Simulation summary

We ran r²SCAN on HfZrN2O in Cm (+1.5% biaxial strain in the (010) plane) and found that its atomic volume is 12.2 Å³ per atom.

When GaAl2PAs2 in P3m1 is calculated with LDA, the m_e* is 0.08 m0.

When ZrRb4Se4 in P-43m, no. 215 (+2% biaxial strain in the (110) plane) is calculated with PBEsol, the computed minimum direct band gap is 2.545 eV.

When MnCr2O4 in Fd-3m is calculated with r²SCAN, the highest spin moment of any atom is 4.376 μ_B.

We ran r²SCAN on MoWS3Te in P3m1, no. 156 and found that its computed minimum direct band gap is 1.308 eV.

When cubic TiBaO3 in Pm-3m, no. 221 (+1% biaxial strain in the (001) plane) is calculated with PBE, the strain energy is 2.310 meV/atom and the mean in-plane stress σ_∥ (positive = tensile) is 2.882 GPa.

We ran PBE on Zr2CN in P-3m1 and found that its density of states within about 0.4 eV of the Fermi energy is 0.241 states/eV per atom.

We ran MACE-MPA-0+D3(BJ) (machine-learned potential) on GaCuI4 in P2/m, no. 10 and found that its ΔE_f is -0.58 eV/atom.